First-principles data

amorphous SiO2 with 4.1×10¹⁴ OH/cm², reaction O-[C8H11O2Si]* + Hf(NMe2)4 → O-Hf(NMe2)3* + [C8H11O2Si]NMe2 (Hf(NMe2)4 = tetrakis(dimethylamido)hafnium) at a full inhibitor layer of trimethoxy(phenyl)silane (bound by SiPh(OMe)3 + H* → SiC8H11O2* + CH4O; 2.1 per nm²), A = 1.45 nm², P = 10 Pa | transition-state theory on rev-vdW-DF2//r²SCAN+rVV10 (remark: not checked against measurements; one patch of a glass that a learned potential made; the slab has a lower form; with estimated vibrations) | log10 of the net turnover frequency in s⁻¹ at 150 °C, neglecting competing reactions: -19.5 | log10 of the net turnover frequency in s⁻¹ at 250 °C, neglecting competing reactions: -17.1 | log10 of the net turnover frequency in s⁻¹ at 350 °C, neglecting competing reactions: -15.5